At the PET-OMat-S+D3(BJ) (machine-learned potential) level, BeMg3S4 (I-42m) shows a volume of 19.9 Å3/atom.

At the r²SCAN level, ordered Sn$_{0.3125}$Ge$_{0.5625}$Si$_{0.125}$ (Cm, No. 8) shows a unit-cell parameter a of 7.260 Å, a lattice parameter b of 4.191 Å and a c of 27.68 Å.

At the HSE06 level, the (100) facet of Fe-Pd-Ag compound Fe$_{2}$Pd$_{8}$Ag (C2/m, No. 12) (thickness t = 6.6 Å) shows a work function Φ of 4.30 eV.

At the r²SCAN level, ScAsS(100) surface (P4/nmm, No. 129) (thickness t = 5.5 Å) shows a mean nearest-neighbour distance of 2.535 Å, an extent of the slab's atomic coordinates along the surface normal of 3.852 Å and a shortest interatomic distance d$_{min}$ of 2.457 Å.

According to r²SCAN, a sheet of PdZrWSe6 has a unit-cell parameter a of 3.418 Å, a lattice parameter b of 19.16 Å and an out-of-plane distance between the outermost atoms of 3.897 Å.

At the PBEsol level, the Ba-Sr-Zn compound Ba$_{2}$Sr$_{2}$Zn (I4/mmm, No. 139) shows a C33 of 20.98 GPa, a C44 of 11.01 GPa and a Voigt-Reuss-Hill Poisson ratio ν$_{VRH}$ of 0.231.

At the HSE06 level, Rh at the Cu position (RhCu) in 3R delafossite YCuO$_{2}$ (1/7 substitution) shows a substitution energy of 1.51 eV.

According to r²SCAN, tetragonal thallium monosulfide(100) surface (I4/mcm, No. 140) (thickness t = 3.8 Å) has a conduction band minimum below the vacuum level of 4.33 eV.

According to r²SCAN, Cd at the Ta position (CdTa) in trirutile-type nickel tantalate (1/8 substitution) has a total spin moment m$_{s}$ of the cell of 5 μB and a largest atomic spin magnetic moment of 1.512 μB.

According to r²SCAN, the (10$\bar{1}$0) facet of Ba-Pt compound BaPt$_{3}$ (R$\bar{3}$m, No. 166) (thickness t = 5.2 Å) has a work function Φ of 3.38 eV.

At the r²SCAN level, a neutral Pt-on-Ir antisite (PtIr) in Ir-Pt compound IrPt$_{7}$ (Fm$\bar{3}$m, No. 225) (32-atom host supercell) shows a N(E) within ~0.4 eV of E$_{F}$ of 1.435 states/eV per atom.

At the optB88-vdW level, the (10$\bar{1}$0) facet of TaWGe (tantalum tungsten germanide) (P$\bar{6}$2m, No. 189) (thickness t = 6.1 Å) (remark: doubtful: it includes the strain energy of another functional's geometry) shows a surface energy of 2.37 J/m2.